DFT results

DFT (r2SCAN) run on monoclinic HfO₂ in P2₁/c, Si dopant on a Hf site complexed with a Si dopant on a Hf site (Si_{Hf}–Si_{Hf}), charge -2 finished: net atomic charge from Bader analysis for one O atom 3.1 Å from the center of the defect = -1.30 e, net atomic charge from Bader analysis for one O atom 3.2 Å from the center of the defect = -1.30 e, net atomic charge from Bader analysis for one O atom 3.4 Å from the center of the defect = -1.31 e, net atomic charge from Bader analysis for one O atom 3.5 Å from the center of the defect = -1.47 e, net atomic charge from Bader analysis for one O atom 3.6 Å from the center of the defect = -1.29 e, net atomic charge from Bader analysis for one O atom 3.7 Å from the center of the defect = -1.46 e
r2SCAN on r2SCAN+rVV10 geometries run on bare (-111) surface of monoclinic ZrO₂, surface O atom (bonded to 2 Zr, and to Si of the adsorbate; 0.1 Å above the adsorbate-free surface's top heavy atom) beside intact adsorbed SiF4, coverage 0.75 per nm² (remark: at best metastable, as a reacted form is lower) finished: O Bader charge (ground state) = -1.48 e, O Bader charge (core-hole state, incl. hole charge) = -0.86 e
r2SCAN on r2SCAN+rVV10 geometries run on hydroxylated wurtzite ZnO(0001), with 5.6 bridging OH per nm², O atom (bonded to C, and to Zn of the surface; accepting an H bond from O) of intact adsorbed HCOOH, coverage 0.92 per nm² (remark: the slab has an unscreened polarization field; at best metastable, as a reacted form is lower; a bond of the surface opens) finished: O Bader charge (ground state) = -1.29 e, O Bader charge (core-hole state, incl. hole charge) = -0.73 e, extra electrons in the adsorbate's Bader volumes with the core hole relative to the ground state (overestimate of charge transfer) = 0.32
r2SCAN on r2SCAN+rVV10 geometries run on clean h-La₂O₃(0001) surface, O atom (bonded to H and C, and to La of the surface; donating an H bond to O) of intact adsorbed hexafluoroacetylacetone (enol), coverage 0.83 per nm² (remark: a little less sure, as it converged slowly) finished: O Bader charge (core-hole state, incl. hole charge) = -0.76 e, extra electrons in the adsorbate's Bader volumes with the core hole relative to the ground state (overestimate of charge transfer) = 0.24
DFT (r2SCAN) run on α-Al₂O₃ in R-3c, La dopant on an Al site complexed with a Ca dopant on an Al site (La_{Al}–Ca_{Al}), charge -1 finished: net atomic charge from Bader analysis for one O atom 1.4 Å from the center of the defect = -1.52 e, net atomic charge from Bader analysis for one O atom 1.9 Å from the center of the defect = -1.62 e, net atomic charge from Bader analysis for one O atom 2.1 Å from the center of the defect = -1.64 e, net atomic charge from Bader analysis for one O atom 2.5 Å from the center of the defect = -1.67 e, net atomic charge from Bader analysis for one Al atom 2.5 Å from the center of the defect = 2.51 e, net atomic charge from Bader analysis for one O atom 2.7 Å from the center of the defect = -1.58 e
r2SCAN on r2SCAN+rVV10 geometries run on dried amorphous SiO2, with strained, exposed Si and 1.4 free OH per nm², O atom (bonded to C and Si, and to Si of the surface) of intact adsorbed Si(OEt)4, coverage 0.69 per nm² (remark: one small patch, and a learned potential made the glass; the surface is metastable, as it has a lower form; at best metastable, as a reacted form is lower) finished: O Bader charge (ground state) = -1.43 e, O Bader charge (core-hole state, incl. hole charge) = -0.84 e, extra electrons in the adsorbate's Bader volumes with the core hole relative to the ground state (overestimate of charge transfer) = 0.12
DFT (r2SCAN) run on beta-Ga₂O₃ in C2/m, S dopant on an O site complexed with a Be dopant on a Ga site (S_{O}–Be_{Ga}), charge +1, on the Ga site with 4 O at 1.84 to 1.87 Å and the O site with 3 Ga at 1.84 to 1.94 Å, atom: O with 1 S at 1.71 Å and 2 Ga at 1.93 to 2.12 Å, 1.7 Å from the defect finished: net Bader charge on O in the ground state = -1.17 e, Bader charge difference Δq of O (defective minus pristine crystal) = 0.13 e
DFT (r2SCAN) run on rock-salt MgO, F dopant on an O site complexed with a B dopant on a Mg site (F_{O}–B_{Mg}), charge +2 finished: average partial charge from Bader analysis of 2 oxygen atoms 1.8 Å away from the defect center = -1.66 e, average partial charge from Bader analysis of 2 magnesium atoms 2.3 Å away from the defect center = 1.67 e, net atomic charge from Bader analysis for one O atom 2.6 Å from the center of the defect = -1.66 e, average partial charge from Bader analysis of 2 magnesium atoms 2.7 Å away from the defect center = 1.67 e, net atomic charge from Bader analysis for one Mg atom 2.9 Å from the center of the defect = 1.66 e, net atomic charge from Bader analysis for one Mg atom 3.5 Å from the center of the defect = 1.67 e